{"formula": "clean Ge(001)-2×1, strained by −1.5% in its plane", "case": "reaction BH3(g) → BH2* + H* (dissociative adsorption) at the two atoms of one dimer (bare Ge and bare Ge), 2.48 nm² cell", "xc": "transition-state theory on RPBE//r²SCAN+rVV10", "remark": "r2SCAN+rVV10 missed its lab check on barriers", "log10 of the surface reaction rate constant in s⁻¹, starting from the adsorbed state, at 300 °C": 11.5, "log10 of the surface reaction rate constant in s⁻¹, starting from the adsorbed state, at 400 °C": 11.7, "log10 of the surface reaction rate constant in s⁻¹, starting from the adsorbed state, at 500 °C": 11.9}
{"formula": "α-cristobalite SiO2(101) with single silanols (one OH per surface Si) at 4.9 per nm²", "case": "reaction O-H* + YCp3 → O-Y(C5H5)2* + CpH (first ligand exchange), 1.63 nm² supercell", "xc": "transition-state theory on ωB97M-V//r²SCAN+rVV10", "remark": "r2SCAN+rVV10 missed its lab check on barriers; the products lie above the transition state", "log10 of the surface reaction rate constant in s⁻¹, starting from the adsorbed state, at 100 °C": 2.9, "log10 of the surface reaction rate constant in s⁻¹, starting from the adsorbed state, at 200 °C": 5.0, "log10 of the surface reaction rate constant in s⁻¹, starting from the adsorbed state, at 300 °C": 6.4, "log10 of the surface reaction rate constant in s⁻¹, starting from the adsorbed state, at 400 °C": 7.3}
{"formula": "otherwise H-covered Si(001)-2×1", "case": "reaction Si2H6(g) → Si2H5* + H* (dissociative adsorption; Si2H5 goes to the Ge atom and H to the Si atom) at the two atoms of one dimer (bare Si and bare Ge), 2.36 nm² cell", "xc": "transition-state theory on ωB97M-V//r²SCAN+rVV10 with a CCSD(T) cluster correction", "remark": "r2SCAN+rVV10 missed its lab check on barriers", "log10 of the surface reaction rate constant in s⁻¹, starting from the adsorbed state, at 800 °C": 10.8, "log10 of the surface reaction rate constant in s⁻¹, starting from the adsorbed state, at 1000 °C": 11.0}
{"formula": "β-Si3N4(10-10) slab capped with 4.5 NH2/nm² and 4.5 NH/nm²", "case": "etch step (*N)3Si(NH2) + HF(g) + NH3(g) → (*N)3SiF + NH3(g) + NH3(g) (HF replacing NH2, with NH3 as the proton's relay), cell area 1.32 nm²", "xc": "transition-state theory on HSE06-D3(BJ)//r²SCAN+rVV10", "remark": "r2SCAN+rVV10 missed its lab check on barriers", "log10 of the rate constant of crossing the barrier in s⁻¹ (from an intermediate, 25 °C)": -1.4, "log10 of the rate constant of crossing the barrier in s⁻¹ (from an intermediate, 250 °C)": 5.3, "log10 of the rate constant of crossing the barrier in s⁻¹ (from an intermediate, 600 °C)": 9.0}
{"formula": "GaN (0001) (otherwise H-covered, in-plane strain: −3.0%)", "case": "reaction CH3* + H* → CH4(g) (recombinative desorption) at two neighbouring top atoms (Ga-CH3 and Ga-H), H-covered to 0.75 monolayer, 0.99 nm² periodic surface cell", "xc": "transition-state theory on r²SCAN+rVV10", "remark": "this method missed its lab check on barriers", "log10 of the rate constant in s⁻¹ at 700 °C": 0.1, "log10 of the rate constant in s⁻¹ at 900 °C": 2.3, "log10 of the rate constant in s⁻¹ at 1100 °C": 3.9}
{"formula": "otherwise H-passivated Si(110) surface", "case": "reaction SiH2CH3* → SiH* + CH4(g) (elimination from an adsorbed fragment; the group's CH3 leaves with one of its own H atoms) at two bonded surface atoms (Si-SiH2CH3 and Si-H), 1.25 nm² supercell", "xc": "transition-state theory on HSE06-D3(BJ)//r²SCAN+rVV10", "remark": "not checked against measurements", "log10(k/s⁻¹) from the start of the reaction path at 400 °C": -7.1, "log10(k/s⁻¹) from the start of the reaction path at 600 °C": -2.3, "log10(k/s⁻¹) from the start of the reaction path at 800 °C": 0.7, "log10(k/s⁻¹) from the start of the reaction path at 1000 °C": 2.8}
{"formula": "hydroxylated α-Al2O3(0001), with 15.3 bridging OH per nm²", "case": "reaction O-H* + HfCl4 → O-HfCl3* + HCl (first ligand exchange), 1.37 nm² cell", "xc": "transition-state theory on RPBE//r²SCAN+rVV10", "remark": "r2SCAN+rVV10 missed its lab check on barriers", "log10 of the surface reaction rate constant in s⁻¹, starting from the adsorbed state, at 100 °C": 2.1, "log10 of the surface reaction rate constant in s⁻¹, starting from the adsorbed state, at 200 °C": 4.4, "log10 of the surface reaction rate constant in s⁻¹, starting from the adsorbed state, at 300 °C": 5.9, "log10 of the surface reaction rate constant in s⁻¹, starting from the adsorbed state, at 400 °C": 7.0}
{"formula": "AlAs(110) clean surface", "case": "reaction Bi (adatom) + As (top layer) → Bi (top layer) + As (adatom) (an adatom's exchange into the top layer), 1.36 nm² supercell", "xc": "transition-state theory on r²SCAN+rVV10", "remark": "not checked against measurements; a lower path may exist", "log10 of the rate constant in s⁻¹ at 400 °C": -0.8, "log10 of the rate constant in s⁻¹ at 550 °C": 1.6, "log10 of the rate constant in s⁻¹ at 700 °C": 3.3}
{"formula": "amorphous InGaZnO4 with 6.9 OH/nm²", "case": "reaction O-H* + O-GaMe2* → (O)2GaMe* + CH4 (later ligand exchange; following O-H* + GaMe3 → O-GaMe2* + CH4; the grafted Ga is bonded to two O of the surface), 1.16 nm² supercell", "xc": "transition-state theory on r²SCAN+rVV10", "remark": "this method missed its lab check on barriers; one patch of a glass that a learned potential made; other bonds change too", "log10 of the rate constant in s⁻¹ at 100 °C": -5.0, "log10 of the rate constant in s⁻¹ at 200 °C": -1.2, "log10 of the rate constant in s⁻¹ at 300 °C": 1.2, "log10 of the rate constant in s⁻¹ at 400 °C": 2.9}
{"formula": "Ir(111) with a terrace F density of 1.0 per nm²", "case": "etch step *IrF3 + *F → IrF4(g) (the Ir is an adatom, and takes F from the terrace), 1.02 nm² supercell", "xc": "transition-state theory on r²SCAN+rVV10", "remark": "not checked against measurements; a higher saddle may lie on the way; a structure isn't fully relaxed; the products lie above the transition state", "log10 of the rate constant for crossing the barrier (in s⁻¹) at 25 °C": -0.7, "log10 of the rate constant for crossing the barrier (in s⁻¹) at 250 °C": 4.9, "log10 of the rate constant for crossing the barrier (in s⁻¹) at 600 °C": 8.0}
{"formula": "otherwise H-covered Si0.75Ge0.25(001)-2×1", "case": "reaction SiH2Cl2(g) → SiH2Cl* + Cl* (dissociative adsorption) at the two atoms of one dimer (bare Si and bare Si), 2.41 nm² cell", "xc": "transition-state theory on HSE06-D3(BJ)//r²SCAN+rVV10 with a ωB97M-V cluster correction", "remark": "r2SCAN+rVV10 missed its lab check on barriers; one random arrangement of the alloy", "log10 of the surface reaction rate constant in s⁻¹, starting from the adsorbed state, at 800 °C": 11.3, "log10 of the surface reaction rate constant in s⁻¹, starting from the adsorbed state, at 1000 °C": 11.4}
{"formula": "clean (001) surface of germanium with 2×1 periodicity", "case": "reaction As (second layer) + Ge (top layer) → As (top layer) + Ge (second layer) (direct exchange between the top two layers; the two bonded atoms swap places directly, with no adatom or vacancy to help), 2.56 nm² supercell", "xc": "transition-state theory on r²SCAN+rVV10", "remark": "not checked against measurements", "log10 of the rate constant in s⁻¹ at 300 °C": 1.9, "log10 of the rate constant in s⁻¹ at 400 °C": 3.6, "log10 of the rate constant in s⁻¹ at 500 °C": 4.9}